Simulation summary

We ran HSE06 + a hydrogenic model with r²SCAN's band mass on Sc on Mo's site in 3R-MoS2 [R3m] (remark: less sure for a partly filled d or f shell; not checked against measurements) and found that its acceptor ionization energy (-/0) is 0.08 eV and its E_CBM - E(-/0) is 1.21 eV.
When Re on Al's site in YAl3N4 [Cm] (an ordered alloy, on the 2a site with 4 N neighbours at a mean 1.96 Å) is calculated with HSE06 (remark: spin-orbit coupling matters here, and is left out; less sure for a partly filled d or f shell; a charge may not be stable; the host's gap may be too narrow), the E(+/2+) - E_VBM is 2.23 eV, the E_CBM - E(+/2+) is 1.50 eV, the E(0/+) - E_VBM is 2.40 eV, the donor ionization energy (0/+) is 1.33 eV, the E(2-/-) - E_VBM is 3.56 eV and the E_CBM - E(2-/-) is 0.17 eV.
When a complex of Cu replacing Ga and Si replacing Ga in zinc blende GaAs (in its lowest form at each charge) is calculated with DD-r²SCAN, the acceptor ionization energy (-/0) is 0.34 eV, the dε(0/-1)/dP, referenced to the VBM is 0 meV/GPa and the rate of change with pressure of EC − ET for the (0/-1) level is 114 meV/GPa.
When As replacing O in alpha-Al2O3 [R-3c] (net spin 0 μB at charge +1 and 1 μB at charge 0) is calculated with HISS (remark: this method missed its lab check), the E(0/+) - E_VBM is 4.45 eV and the donor ionization energy (0/+) is 4.99 eV.
When a complex of Mn replacing Ga and P replacing N in wurtzite GaN [P6_3mc] (in its lowest form at each charge) is calculated with HSE06 (remark: not checked against measurements), the E(0/+) - E_VBM is 1.10 eV, the dε(+1/0)/dP, referenced to the VBM is 10 meV/GPa and the rate of change with pressure of EC − ET for the (+1/0) level is 28 meV/GPa.
We ran DD-r²SCAN on a complex of B replacing Si and C replacing N in β-Si3N4 (on the N site with 3 Si neighbours at a mean 1.73 Å, net spin 0 μB at charge +2 and 1 μB at charge +1) and found that its E(+/2+) - E_VBM is 0.55 eV and its E_CBM - E(+/2+) is 6.40 eV.
We ran HSE06 on Re replacing Zr in HfZrO4 [P-1] (an ordered alloy) (remark: spin-orbit coupling matters here, and is left out; less sure for a partly filled d or f shell; an unsure finite-size correction; the host's gap may be too narrow) and found that its E(5-/4-) - E_VBM is 5.05 eV and its E_CBM - E(5-/4-) is 0.40 eV.
We ran DD-r²SCAN on Ti replacing B in BN [F-43m] (net spin 0 μB at charge +1 and 1 μB at charge 0) and found that its E(0/+) - E_VBM is 3.58 eV and its donor ionization energy (0/+) is 3.10 eV.
When Tc replacing Cd in zinc blende CdTe [F-43m] (net spin 4 μB at charge +1 and 5 μB at charge 0) is calculated with HISS (remark: the spin is unsure; this method missed its lab check), the E(0/+) - E_VBM is 0.04 eV and the donor ionization energy (0/+) is 1.81 eV.
We ran HISS on Cu replacing Si in 3C-SiC (net spin 2 μB at charge +1 and 3 μB at charge 0) (remark: the spin is unsure; this method missed its lab check) and found that its E(0/+) - E_VBM is 0.26 eV and its donor ionization energy (0/+) is 2.49 eV.
When a complex of Hf replacing Al and a vacancy on the N sublattice in w-AlN (net spin 2 μB at charge 0 and 1 μB at charge -1) is calculated with DD-r²SCAN, the acceptor ionization energy (-/0) is 4.88 eV and the E_CBM - E(-/0) is 1.77 eV.
When a complex of substitutional Al and substitutional N in diamond cubic Si [Fd-3m] (net spin 0 μB at charge 0 and 1 μB at charge -1) is calculated with HSE06, the acceptor ionization energy (-/0) is 1.08 eV and the E_CBM - E(-/0) is 0.06 eV.
We ran HSE06 on Co on Ti's site in anatase TiO2 [I41/amd] (net spin 3 μB at charge +2 and 2 μB at charge +1, in a metastable form at charge +1) (remark: the same atoms are lower as another defect; the spin is unsure; the host itself traps this carrier about as well) and found that its E(+/2+) - E_VBM is 0.86 eV and its E_CBM - E(+/2+) is 2.82 eV.
When vanadium replacing Zn in Zn4SeS3 [P-43m] (an ordered alloy) is calculated with HSE06 (remark: less sure for a partly filled d or f shell; the host's gap may be too narrow; this method missed its lab check), the E(0/+) - E_VBM is 1.62 eV and the donor ionization energy (0/+) is 1.42 eV.
We ran HSE06 on a complex of In replacing Zn and H at an interstitial site in zincite (ZnO) (net spin 1 μB at charge +1 and 0 μB at charge 0, in a metastable form at charge 0) (remark: one charge is never the lowest (negative U); the pair isn't bound at some charges) and found that its E(0/+) - E_VBM is 2.35 eV and its donor ionization energy (0/+) is 0.20 eV.
When C on O's site next to P on Si's site in α-quartz SiO2 [P3221] (net spin 0 μB at charge +3 and 1 μB at charge +2) is calculated with HISS (remark: one charge is never the lowest (negative U); the pair isn't bound at some charges; an unsure charge correction; this method missed its lab check), the E(2+/3+) - E_VBM is 1.95 eV and the E_CBM - E(2+/3+) is 7.03 eV.
We ran r²SCAN+rVV10 with HSE06 band edges on Si replacing Bi in BiSbTe3 [P2/m] (an ordered alloy) (remark: an unsure finite-size correction; spin-orbit coupling matters here, and is left out; a charge may not be stable; this method missed its lab check) and found that its E(-/+) - E_VBM is 0.07 eV and its E_CBM - E(-/+) is 0.54 eV.
We ran HSE06 on Ru replacing Al in Al7BN8 [Cm] (an ordered alloy, on the 4b site with 4 N neighbours at a mean 1.90 Å) (remark: less sure for a partly filled d or f shell; the host's gap may be too narrow) and found that its E(2+/3+) - E_VBM is 0.48 eV, its E_CBM - E(2+/3+) is 4.56 eV, its E(+/2+) - E_VBM is 1.35 eV, its E_CBM - E(+/2+) is 3.69 eV, its E(0/+) - E_VBM is 2.30 eV and its donor ionization energy (0/+) is 2.75 eV.
When an Rh atom dissolved interstitially in amorphous Ga2O3 (mean over cells' lowest sites) is calculated with HSE06 on r²SCAN geometries (remark: not checked against measurements; a learned potential made the glass; charge or spin leaves the guest in some cells; an electronic state is unsure), the E(0/+) - E_VBM is 3.43 eV.
We ran HSE06 on a complex of Lu replacing Hf and Ti replacing Hf in monoclinic HfO2 (in its lowest form at each charge) (remark: not checked against measurements) and found that its E(0/+) - E_VBM is 0.33 eV, its dε(+1/0)/dP, referenced to the VBM is -3 meV/GPa and its rate of change with pressure of EC − ET for the (+1/0) level is 3 meV/GPa.
When an added iridium atom in amorphous SiOₓ at x = 1.75 (mean over cells' lowest sites) is calculated with r²SCAN (remark: not checked against measurements; the glass is a bond-switching model), the E(0/+) - E_VBM is 2.19 eV and the acceptor ionization energy (-/0) is 2.22 eV.
When a vacancy on the As sublattice in zinc blende AlAs [F-43m] (net spin 1 μB at charge +2 and 0 μB at charge +1) is calculated with HISS (remark: one charge is never the lowest (negative U); this method missed its lab check), the E(+/2+) - E_VBM is 0.50 eV and the E_CBM - E(+/2+) is 1.88 eV.
We ran DD-RSH-CAM on Pd at an interstitial site in alpha-Ga2O3 (remark: a lower state may be missing; less sure for a partly filled d or f shell; the host's gap may be too wide; this method missed its lab check) and found that its E(2+/3+) - E_VBM is 2.51 eV, its E_CBM - E(2+/3+) is 3.38 eV, its E(+/2+) - E_VBM is 4.28 eV, its E_CBM - E(+/2+) is 1.61 eV, its E(0/+) - E_VBM is 4.87 eV and its donor ionization energy (0/+) is 1.02 eV.
We ran DD-PBE0 on r²SCAN geometries on amorphous SiBCN with 8% H and one added Sn atom (mean over cells' lowest sites) (remark: not checked against measurements; the glass is a bond-switching model; the guest binds to a flaw of the glass in some cells; a charge between them is left out, as it didn't stay on the guest) and found that its E(2+/4+) - E_VBM is 0.53 eV and its E(0/2+) - E_VBM is 1.56 eV.